First-principles data

Calculations on a neutral indium antisite on the silver site in chalcopyrite silver indium sulfide (supercell of 32 atoms) with WC yield a total magnetization of the cell of 0.009 μ_B and a maximum local spin moment of 0.003 μ_B.
With PBE+D3(BJ), we obtain for phosphorus replacing sulfur in Zr₃S₂Se₄ in #164 (substitution level 1/8) (remark: doubtful) a total magnetization of the cell of 0.220 μ_B and a maximum local spin moment of 0.022 μ_B.
With PBE, we obtain for indium replacing tin in barium orthostannate (Ba₂SnO₄) in #55 (substitution level 1/4) (remark: doubtful: the moment doesn't fit the electron count, so bands are partly filled on this k-mesh) a total magnetization of the cell of 0.775 μ_B and a maximum local spin moment of 0.094 μ_B.
With PBEsol, we obtain for tantalum replacing hafnium in HfVO₄ in #65 (substitution level 1/4) a total magnetization of the cell of 5 μ_B and a maximum local spin moment of 1.002 μ_B.
Calculations on boron replacing carbon in otavite (cadmium carbonate) in #167 (dopant: B, 12.5%) with PBEsol (remark: doubtful: the moment doesn't fit the electron count, so bands are partly filled on this k-mesh) yield a total magnetization of the cell of 0.853 μ_B and a maximum local spin moment of 0.101 μ_B.
Calculations on a neutral N vacancy (next to 1 Ge and 2 Hf) in Hf3Ge3N8 in R3 (28-atom cell) with PBEsol yield a total magnetization of the cell of 1 μ_B and a maximum local spin moment of 0.251 μ_B.
With PBEsol, we obtain for a neutral Sn vacancy in SnO2 in Pbca (48-atom cell) a total magnetization of the cell of 4 μ_B and a maximum local spin moment of 0.559 μ_B.
Calculations on germanium replacing aluminum (site 1 of 3) in Al₃B₅N₈ in #8 (substitution level 1/6) with PBEsol yield a total magnetization of the cell of 0.934 μ_B and a maximum local spin moment of 0.168 μ_B.
With PBE+U, we obtain for Al substituting for Ge in Li4GeO4 in Cmcm (1 in 4) a total magnetization of the cell of 1 μ_B and a maximum local spin moment of 0.224 μ_B.
Calculations on cadmium replacing vanadium in VAl₃O₆ in #146 (substitution level 1/4) with PBEsol+U yield a total magnetization of the cell of 5 μ_B and a maximum local spin moment of 1.644 μ_B.
With LAK, we obtain for nitrogen replacing oxygen (next to 1 Hf and 1 Ti) in HfGeTi₂O₈ in #143 (dopant: N, 4.17%) a total magnetization of the cell of 1 μ_B and a maximum local spin moment of 0.603 μ_B.
Calculations on iron replacing molybdenum (site 2 of 2) in WMo₂Te₆ in #156 (substitution level 1/8) with rev-vdW-DF2 yield a total magnetization of the cell of 2 μ_B and a maximum local spin moment of 1.962 μ_B.